{"formula": "grossite Al4CaO7", "case": "temperature: 600 K", "xc": "DFT (r2SCAN)", "lattice thermal conductivity (kL) [W/m-K]": 5.1, "lattice thermal conductivity κ_pure of isotopically pure material [W/m-K]": 5.1, "phonon thermal conductivity for a grain size of 100 nm [W/m-K]": 4.2, "thermal diffusivity of the lattice [mm²/s]": 1.7, "CV/V [MJ/(m³ K)]": 2.94, "anharmonic linewidth/frequency (heat-capacity-weighted, %)": 2.5}
{"formula": "tetragonal Ga3CuLa", "sg": "I4mm", "xc": "DFT (r2SCAN)", "ρa(300 K) [micro-ohm cm]": 17, "resistivity ρc at T = 300 K [micro-ohm cm]": 29}
{"formula": "K3InP2", "sg": "Ibam", "xc": "r²SCAN+rVV10", "√⟨u²⟩ per Cartesian component for K at 0 K [Å]": 0.070, "√⟨u²⟩ per Cartesian component for In at 0 K [Å]": 0.042, "√⟨u²⟩ per Cartesian component for P at 0 K [Å]": 0.058}
{"formula": "rhombohedral Al2ScCON", "sg": "R-3m", "case": "temperature: 600 K", "xc": "DFT (r2SCAN)", "lattice thermal conductivity (kL) [W/m-K]": 13, "lattice thermal conductivity κ_pure of isotopically pure material [W/m-K]": 13, "phonon thermal conductivity for a grain size of 100 nm [W/m-K]": 8.7, "thermal diffusivity of the lattice [mm²/s]": 3.9, "CV/V [MJ/(m³ K)]": 3.34, "anharmonic linewidth/frequency (heat-capacity-weighted, %)": 2.1}